Computed values

wurtzite GaN doped with Si (18.8% of cation sites), charge-compensated by cation vacancies (6.25% of cation sites), no applied stress, one quasirandom Ga₃₆Si₉N₄₈ supercell, single-domain homogeneous reversal by way of the h-BN-type structure; DFT-PBEsol (remark: not checked against measurements); barrier height for polarization switching 400.4 meV per formula unit; energy of the switched state relative to the initial state, with the dopant sites unchanged 9.1 meV per formula unit; Psp (half the switching charge along c) 138.6 μC cm⁻²
polar o-ZrO₂ co-doped on the cation sublattice with Al (3.12%) and Ta (3.12%), stress-free cell, one SQS of composition Zr₃₀AlTaO₆₄, uniform +P to -P reversal, polar ↔ spacer layers; DFT (r2SCAN) (remark: not checked against measurements; another path to the same state is lower); barrier height for polarization switching 52.5 meV per formula unit
wz-AlN:Ca,Zr with 16.7% Ca and 16.7% Zr as percentages of all cation sites, stress-free, one Al₃₂Ca₈Zr₈N₄₈ SQS, most favourable unconstrained ferroelectric reversal path identified in a cell of 48 f.u.; HSE06 on r²SCAN+rVV10 geometries (remark: not checked against measurements); barrier height for polarization switching 25.3 meV per formula unit
polar o-HfO₂ co-doped on the cation sublattice with Sc (12.5%) and Nb (12.5%), stress-free, one Hf₂₄Sc₄Nb₄O₆₄ SQS, homogeneous ferroelectric reversal, oxygen shifting across the cation planes via the Pbcm phase; DFT (LDA) (remark: not checked against measurements); barrier height for polarization switching 146.1 meV per formula unit; energy of the switched state relative to the initial state, with the dopant sites unchanged 1.0 meV per formula unit; Psp (half the switching charge along c) 66.9 μC cm⁻²
wurtzite AlN with Sc on 16.7% of the cation sites, (0001) film at -1% biaxial strain, one quasi-random Al40Sc8N48 cell, lowest unconstrained path found for polarization reversal in 48 formula units; DFT (r2SCAN) (remark: not checked against measurements); barrier height for polarization switching 78.9 meV per formula unit
La-doped wurtzite GaN with La on 16.7% of cation sites, stress-free, one Ga₄₀La₈N₄₈ SQS, most favourable unconstrained ferroelectric reversal path identified in a cell of 48 f.u.; DFT-PBEsol (remark: not checked against measurements); barrier height for polarization switching 62.9 meV per formula unit
w-GaN with Ca at 12.5% of the metal sites and charge-balancing vacancies at 4.17% of the N sites, no applied stress, one quasirandom Ga₄₂Ca₆N₄₆ supercell, single-domain homogeneous reversal by way of the h-BN-type structure; HSE06 on r²SCAN+rVV10 geometries (remark: not checked against measurements); barrier height for polarization switching 340.1 meV per formula unit
Pca2_1 ZrO₂:Sc with 6.25% Sc on the cation sublattice and 1.56% compensating plus 1.56% uncompensated V_O on the O sublattice, stress-free, one Zr₃₀Sc₂O₆₂ SQS, homogeneous ferroelectric reversal, oxygen shifting across the cation planes via the Pbcm phase; DFT (r2SCAN) (remark: not checked against measurements); barrier height for polarization switching 142.4 meV per formula unit; energy of the switched state relative to the initial state, with the dopant sites unchanged 10.5 meV per formula unit; Psp (half the switching charge along c) 67.7 μC cm⁻²
polar orthorhombic HfO₂ (space group 29) with cation-site Mg at 3.12% and compensating O vacancies on 1.56% of the O sublattice, (001) epitaxial film, biaxial strain of -2%, alloy modelled by one Hf₃₁MgO₆₃ SQS, spatially uniform switching by oxygen transit through the metal planes, via Pbcm; DFT (r2SCAN) (remark: not checked against measurements); barrier height for polarization switching 151.5 meV per formula unit; energy of the switched state relative to the initial state, with the dopant sites unchanged -0.1 meV per formula unit; Psp (half the switching charge along c) 66.5 μC cm⁻²
wurtzite Al0.67Sc0.33N with In on 8.33% of the cation sites, stress-free, one quasi-random Al28Sc16In4N48 cell, lowest unconstrained path found for polarization reversal in 48 formula units; r²SCAN+rVV10 (remark: not checked against measurements); barrier height for polarization switching 67.4 meV per formula unit
polar orthorhombic (Pca21) HfO2 with Sn on 18.8% of the cation sites, stress-free, one quasi-random Hf26Sn6O64 cell, uniform polarization reversal through the tetragonal structure; DFT-PBEsol (remark: not checked against measurements; the tetragonal structure is distorted); barrier height for polarization switching 63.3 meV per formula unit; energy of the switched state relative to the initial state, with the dopant sites unchanged 1.2 meV per formula unit; Psp (half the switching charge along c) 48.4 μC cm⁻²
wurtzite AlN with Hf on 6.25% of the cation sites and compensating vacancies on 2.08% of the cation sites, stress-free, one quasi-random Al44Hf3N48 cell, lowest unconstrained path found for polarization reversal in 48 formula units; r²SCAN+rVV10 (remark: not checked against measurements); barrier height for polarization switching 80.1 meV per formula unit